Fe₂Ni (space group Immm) | GGA-PBE | density of states within about 0.2 eV of the Fermi energy: 0.750 states/eV per atom | average electron speed at the Fermi level: 3.430 10⁵ m/s | spin polarisation near the Fermi level: -58.69 % | maximum site-projected spin moment: 2.608 μB
Cu₃Pt (space group Pm3̄m) | GGA-PBE | density of states within about 0.2 eV of the Fermi energy: 0.437 states/eV per atom
NbW (110) (space group Cmme), 9.2 Å film | GGA-PBEsol | density of states within about 0.2 eV of the Fermi energy: 0.954 states/eV per atom
Ta₂NbN₃ (010) (space group Imm2), 9.0 Å film | PW91 | density of states within about 0.2 eV of the Fermi energy: 0.520 states/eV per atom
Hf₂Zr₄C₃N₃ (100) (space group C2/m), 4.9 Å film | GGA-PBE | density of states within about 0.2 eV of the Fermi energy: 0.463 states/eV per atom
PbGeSi₄ (112̄0) (space group P3m1), 4.1 Å film | r²SCAN | density of states within about 0.2 eV of the Fermi energy: 0.514 states/eV per atom
As (space group Cmce), sheet, 4 layers | LDA | density of states within about 0.2 eV of the Fermi energy: 0.075 states/eV per atom
Ga₃Sn, thin (010)-oriented layer, about 8 Å thick (on the ordered crystal's own axes), with Ge for the outermost Sn | GGA-PBE (remark: doubtful) | density of states within about 0.2 eV of the Fermi energy: 0.247 states/eV per atom
TaWN2 (space group P3m1), (11-20) surface, 4.5 Å film | r²SCAN | density of states within about 0.2 eV of the Fermi energy: 0.321 states/eV per atom
HfNbN₂ (space group P6̄m2) | GGA-PBE | density of states within about 0.2 eV of the Fermi energy: 0.350 states/eV per atom | average electron speed at the Fermi level: 4.511 10⁵ m/s
MoCrC₂ (101̄0) (space group P3̄m1), 4.9 Å film | r²SCAN (remark: doubtful) | density of states within about 0.2 eV of the Fermi energy: 0.836 states/eV per atom
Nb₄CN₂ (100) (space group I4/mmm), 8.9 Å film | r²SCAN | density of states within about 0.2 eV of the Fermi energy: 0.478 states/eV per atom
TiPdGe (101̄0) (space group P6̄2m), 3.8 Å film | GGA-PBE | density of states within about 0.2 eV of the Fermi energy: 1.314 states/eV per atom
TaNbN2 (space group Imm2), (100) surface, 4.4 Å film | GGA-PBE | density of states within about 0.2 eV of the Fermi energy: 0.833 states/eV per atom
NbC (112̄0) (space group P6₃/mmc), 6.2 Å film | GGA-PBEsol | density of states within about 0.2 eV of the Fermi energy: 0.447 states/eV per atom
rhombohedral Bi (112̄0), 4.6 Å film | GGA-PBE | density of states within about 0.2 eV of the Fermi energy: 0.343 states/eV per atom
VN (101̄0) (space group P6₃/mmc), 7.1 Å film | r²SCAN | density of states within about 0.2 eV of the Fermi energy: 0.651 states/eV per atom
PtZnSn₂ (112̄0) (space group P3̄m1), 6.6 Å film | GGA-PBE (remark: doubtful) | density of states within about 0.2 eV of the Fermi energy: 0.609 states/eV per atom
MnP, thin (001)-oriented layer, about 9 Å thick | LDA (VWN) (remark: doubtful: a missing or small moment may come from starting with too little spin, or none) | density of states within about 0.2 eV of the Fermi energy: 1.281 states/eV per atom
V2N3 (space group P-3m1), (10-10) surface, 9.6 Å film | GGA-PBEsol | density of states within about 0.2 eV of the Fermi energy: 0.396 states/eV per atom
full-Heusler VCo₂Sn | RPBE | density of states within about 0.2 eV of the Fermi energy: 0.894 states/eV per atom | average electron speed at the Fermi level: 1.681 10⁵ m/s | spin polarisation near the Fermi level: 94.98 % | maximum site-projected spin moment: 1.056 μB
InAlAs₂ (101̄0) (space group P3̄m1), 10.0 Å film | PBEsol+D3(BJ) | density of states within about 0.2 eV of the Fermi energy: 0.469 states/eV per atom
TiWGe₂Si₂ (space group F222) | r2SCAN+D3(BJ)-ATM | density of states within about 0.2 eV of the Fermi energy: 0.305 states/eV per atom
BaCaGa₄P₄ (space group P3̄m1) | optB88-vdW | density of states within about 0.2 eV of the Fermi energy: 0.043 states/eV per atom